First-principles data

* NiSi2 (#225), N_i diffusion: RPBE on rescaled r2SCAN geometries (remark: not checked against measurements) migration energy for three-dimensional diffusion excluding zero-point energy 0.28 eV, energy barrier to diffusion in 3D with zero-point vibrational energy from r2SCAN 0.24 eV